{"formula": "GaN (gallium nitride)", "case": "Au interstitial (Au_i), charge 0, spin 1/2, about C1 symmetry, nucleus: Ga with 4 N at 1.93 to 1.96 Å, 3.46 Å from the atom with the most spin", "xc": "r²SCAN on HSE06 geometries", "remark": "the isotropic part lacks core polarization; in a test radical the isotropic part was over 25% off the all-electron value", "A_iso(⁶⁹Ga) [MHz]": 105, "dipolar hyperfine coupling T(⁶⁹Ga) (A∥ = A_iso + 2T) [MHz]": 4.46}